Computed values

| Compound | Case | Functional | Remark | Result |
|---|---|---|---|---|
| aqueous equilibrium [Al(C2H7O7P2)(H2O)4]²⁺ + H2O ⇌ [Al(C2H6O7P2)(H2O)5]⁺ + H⁺ | ligand, in any protonation state: 1-hydroxyethane-1,1-diphosphonate | r2SCAN-D4/SMD//B3LYP-D4 with no outer waters and a literature proton hydration energy | the same calculation in ωB97M-V/SMD missed its lab check; the method's mean absolute error on like measurements is 4.0 log units | negative base-10 logarithm of the acid dissociation constant at 25 °C -4.4 |
| solution-phase equilibrium [Se(OH)₃]⁺ ⇄ [SeO(OH)₂] + H⁺ (solvent: water) | - | ωB97M-V/SMD//B3LYP-D4 with 12 explicit outer waters | this method missed its lab check; the method's mean absolute error on like measurements is 1.6 log units | negative base-10 logarithm of the acid dissociation constant at 25 °C -2.2; standard Gibbs free energy of reaction at 25 °C -12.3 kJ/mol |
| the aqueous equilibrium [YF4(H2O)3]⁻ ⇌ [YF4(OH)(H2O)2]²⁻ + H⁺ | - | PBE0-D3(BJ)/SMD//B3LYP-D4 with no outer waters and a literature proton hydration energy | the same calculation in ωB97M-V/SMD missed its lab check; the method's mean absolute error on like measurements is 4.1 log units | negative base-10 logarithm of the acid dissociation constant at 25 °C 17.2 |
| dissociation of [Zn(C₆H₄O₂)(H₂O)₄] into [Zn(C₆H₄O₂)(OH)(H₂O)]⁻, H⁺ and 2 H₂O in water | ligand, in any protonation state: catecholate | r2SCAN-D4/SMD//B3LYP-D4 with 12 explicit outer waters | the same calculation in ωB97M-V/SMD missed its lab check; the method's mean absolute error on like measurements is 2.6 log units | negative base-10 logarithm of the acid dissociation constant at 25 °C 6.3 |
| solution-phase equilibrium [Ru(OH)₂(H₂O)₄]⁺ ⇄ [Ru(OH)₃(H₂O)₃] + H⁺ (solvent: water) | - | r2SCAN-D4/SMD//B3LYP-D4 with 12 explicit outer waters | the same calculation in ωB97M-V/SMD missed its lab check; the method's mean absolute error on like measurements is 2.6 log units | negative base-10 logarithm of the acid dissociation constant at 25 °C 6.6 |
| the aqueous equilibrium [Ti(C2H4NO2)(OH)3(H2O)] ⇌ [TiO(C2H4NO2)(OH)2(H2O)]⁻ + H⁺ | ligand, in any protonation state: glycinate | ωB97M-V/C-PCM//B3LYP-D4 with no outer waters and a literature proton hydration energy | the same calculation in ωB97M-V/SMD missed its lab check | negative base-10 logarithm of the acid dissociation constant at 25 °C 9.5 |
| aqueous-phase conversion of [Ge(C₂H₄NO₂)(OH)₄]⁻ to [Ge(C₂H₄NO₂)(OH)₅]²⁻ that consumes H₂O and liberates H⁺ | ligand, in any protonation state: glycinate | DLPNO-CCSD(T)/CBS//B3LYP-D4 plus ωB97M-V/SMD solvation with no outer waters and a literature proton hydration energy | the same calculation in ωB97M-V/SMD missed its lab check; the method's mean absolute error on like measurements is 4.4 log units | negative base-10 logarithm of the acid dissociation constant at 25 °C 21.0 |
| the aqueous equilibrium [ReO2(O2)(OH)(H2O)] ⇌ [ReO3(O2)]⁻ + H2O + H⁺ | ligand, in any protonation state: peroxide | r2SCAN-D4/SMD//B3LYP-D4 with 12 explicit outer waters | the same calculation in ωB97M-V/SMD missed its lab check; the method's mean absolute error on like measurements is 2.6 log units; a species may have a lower form; a species often fell apart among outer waters | negative base-10 logarithm of the acid dissociation constant at 25 °C -2.1 |
| reaction [Cu(C₂H₇NO)(H₂O)₂]⁺ ⇌ [Cu(C₂H₇NO)(OH)] + H₂O + H⁺ in aqueous solution | ligand, in any protonation state: ethanolamine | PBE0-D3(BJ)/SMD//B3LYP-D4 with no outer waters and a literature proton hydration energy | the same calculation in ωB97M-V/SMD missed its lab check; the method's mean absolute error on like measurements is 4.1 log units | negative base-10 logarithm of the acid dissociation constant at 25 °C 7.8 |
| the aqueous equilibrium [Al(C6H5O2)(H2O)4]²⁺ ⇌ [Al(C6H4O2)(H2O)4]⁺ + H⁺ | ligand, in any protonation state: catecholate | PBE0-D3(BJ)/SMD//B3LYP-D4 with no outer waters and a literature proton hydration energy | the same calculation in ωB97M-V/SMD missed its lab check; the method's mean absolute error on like measurements is 4.1 log units | negative base-10 logarithm of the acid dissociation constant at 25 °C -2.0 |
| [Au(OH)(H₂O)₃]2+ = [Au(OH)₂(H₂O)₂]+ + H+ (aqueous) | - | DLPNO-CCSD(T)/CBS//B3LYP-D4 plus ωB97M-V/SMD solvation with no outer waters and a literature proton hydration energy | the same calculation in ωB97M-V/SMD missed its lab check; the method's mean absolute error on like measurements is 4.4 log units | negative base-10 logarithm of the acid dissociation constant at 25 °C -11.4 |
| acid dissociation [GeF₂(OH)₂(H₂O)₂] ⇌ [GeF₂(OH)₃]⁻ + H₂O + H⁺ in aqueous solution | - | PBE0-D3(BJ)/SMD//B3LYP-D4 with 12 explicit outer waters | the same calculation in ωB97M-V/SMD missed its lab check; the method's mean absolute error on like measurements is 2.2 log units | negative base-10 logarithm of the acid dissociation constant at 25 °C 0.0 |